Simulation summary

The (010) surface of Cs2AgCuO4 in Amm2 (7.8 Å film) was studied in r²SCAN+rVV10, where its VBM depth below vacuum equals 3.8 eV.

The (010) surface of V2Ti2O7 in C2/m (4.3 Å film) was studied in r²SCAN+D3(BJ)-ATM, where its maximum atom-resolved spin moment equals 1.545 Bohr magnetons.

the Fe2B (100) surface in I4/mcm (7.5 Å film) was studied in GGA-PBEsol, where its surface energy γ equals 3.8 J/m^2.

Within SG4, the Ca2Zr3O8 (100) surface in C2/m (5.2 Å film) (remark: doubtful: it includes the strain energy of another functional's geometry) is found to have a surface energy γ of 0.7 J/m^2.

Within HSE, Sc5AsTe5 in C2/m (remark: doubtful: it includes the strain energy of another functional's geometry) is found to have a formation energy per atom of -1.4 eV atom⁻¹.

Within HSE, a (010) film of NbW (about 11 Å thick ({100} on the underlying cubic axes), with Ta for the outermost W) is found to have a D(E) averaged from about 0.2 eV below to about 0.2 eV above E_F of 0.925 states/eV per atom.

A neutral Ge vacancy in SnGeSeTe in Pm (32-atom cell, from the pure elements) was studied in r²SCAN (remark: doubtful: it includes the strain energy of another functional's geometry), where its formation enthalpy equals 0.2 eV.

Ir_Sn in alpha-Sn in Fd-3m (1 in 32) was studied in SevenNet-l3i5 (machine-learned potential), where its energy of substitution equals 1.3 eV.

the AgCuIn2Te4 (100) surface in I-42m (6.3 Å film) was studied in HSE, where its calculated electronic band gap equals 1.3 eV.

Within MACE-MPA-0 (machine-learned potential), neutral Ru_Sc (next to 4 Pt and 4 Ru) in Sc3Ru2Pt in P-3m1 (36-atom cell, from the pure elements) is found to have a formation enthalpy of 2.6 eV.

A vanadium-for-Nb substitution in NbRu2Ni in P4/mmm (1 in 8) was studied in HSE, where its D(E) averaged from about 0.4 eV below to about 0.4 eV above E_F equals 0.561 states/eV per atom.

Within HSE, the Ba2Ir3O8 (110) surface in C2/m (16.7 Å film) is found to have a WF of 3.6 eV.

Neutral Va_K in ordered Rb1.5K0.5AuSb in Pm (32-atom cell) was studied in r²SCAN+D3(BJ) (remark: doubtful: the moment doesn't fit the electron count, so bands are partly filled on this k-mesh), where its net spin magnetic moment per cell equals 0.725 Bohr magnetons and its maximum atom-resolved spin moment equals 0.087 Bohr magnetons.

Within GGA-PBEsol, the (100) surface of Sc4GeS3 in I4/mmm (13.1 Å film) is found to have a WF of 3.3 eV.

Within HSE, Bi_Nb in Nb3In in Pm-3n (1 in 24) is found to have a D(E) averaged from about 0.4 eV below to about 0.4 eV above E_F of 0.768 states/eV per atom.

Within HSE, the Ba2Cu4Zn5 (001) surface in C2/m (6.2 Å film) is found to have a calculated electronic band gap of 0.0 eV.

Within r²SCAN, a neutral Ir vacancy in TiMnIrGe in F-43m (32-atom cell) (remark: doubtful) is found to have a net spin magnetic moment per cell of 3 Bohr magnetons and a maximum atom-resolved spin moment of 3.710 Bohr magnetons.

stannite-type Ag2ZnSnS4 was studied in MACE-MPA-0 (machine-learned potential), where its arithmetic mean of the Voigt and Reuss shear moduli equals 16.73 GPa, its VRH Young's modulus equals 45.34 GPa, its C11 equals 59.81 GPa, its C12 equals 45.75 GPa, its C13 equals 46.79 GPa and its C33 equals 73.61 GPa.

Within GGA-PBEsol, a (101) film of ScAgAs2 (about 11 Å thick (on the ordered crystal's own axes), with Li for the outermost Ag) is found to have a D(E) averaged from about 0.2 eV below to about 0.2 eV above E_F of 0.420 states/eV per atom.

Within MACE-MPA-0 (machine-learned potential), Cu_Mn (12-fold site) in Mn23C6 in Fm-3m (1 in 23) is found to have an energy of substitution of 1.0 eV.

Pt2CuIn in P4/mmm was studied in r²SCAN, where its D(E) averaged from about 0.4 eV below to about 0.4 eV above E_F equals 0.259 states/eV per atom, its arithmetic mean of the Voigt and Reuss shear moduli equals 68.47 GPa, its VRH Young's modulus equals 183.5 GPa, its C11 equals 257.5 GPa, its C12 equals 155.8 GPa and its C13 equals 160.1 GPa.

Pb_Al in ZnInAlTe4 in I-4 (1 in 5) was studied in HSE, where its lattice parameter along the a axis equals 6.205 Å, its c-axis length equals 12.18 Å, its mean distance between the dopant and its 4 nearest neighbours equals 2.988 Å and its ΔV_atom/V_atom equals 1.658 %.

Within PBEsol+DMFT, CoPd in P21/m is found to have a largest local d moment surviving at long times in the paramagnet of 1.613 Bohr magnetons, a largest instantaneous d-shell moment m_inst of 1.888 Bohr magnetons and a mass enhancement m*/m of 4.862.

Within r²SCAN, a neutral Al vacancy (6-fold site) in NiAl2O4 in Imma (28-atom cell, from the pure elements) (remark: doubtful: two programs disagree under PBEsol) is found to have a formation enthalpy of 10.0 eV.

Within GGA-PBEsol, Cr substituting for Si in Mg2SiO4 in Cmc21 (1 in 6) is found to have an energy of substitution of 2.7 eV.

Within ωB97X, O_Br in RbAgH2Br4 in I222 (1 in 16) (remark: doubtful) is found to have a calculated widest band gap in the vicinity of the Fermi level of 6.062 eV.

Neutral Va_Co in Ti2Co in I4/mcm (24-atom cell) was studied in DFT-LDA, where its D(E) averaged from about 0.4 eV below to about 0.4 eV above E_F equals 1.488 states/eV per atom.

Within HSE, the Ti2PtNiAl2 (11-20) surface in P-6m2 (4.3 Å film) is found to have a WF of 4.6 eV.

Within HSE, In_Mg in trirutile MgBi2O6 (12.5% In) is found to have a calculated widest band gap in the vicinity of the Fermi level of 0.933 eV and a calculated ε(lowest unoccupied) − ε(highest occupied) of 0.000 eV. In experiments on undoped MgBi2O6 (trirutile, P42/mnm), the band gap is 1.61 eV.

S substituting for O in cubic CaSiO3 perovskite in Pm-3m (1 in 24) was studied in TPSSh, where its calculated widest band gap in the vicinity of the Fermi level equals 3.881 eV and its calculated ε(lowest unoccupied) − ε(highest occupied) equals 3.881 eV.

Se_At in K2LaO6At in Fm-3m (1 in 4) was studied in HSE12, where its calculated ε(lowest unoccupied) − ε(highest occupied) equals 1.364 eV, its net spin magnetic moment per cell equals 1 Bohr magnetons and its maximum atom-resolved spin moment equals 0.150 Bohr magnetons.

Within GGA-PBEsol, neutral Va_Ag in Mg2AuAg in P4/mmm (32-atom cell) is found to have a D(E) averaged from about 0.4 eV below to about 0.4 eV above E_F of 0.289 states/eV per atom.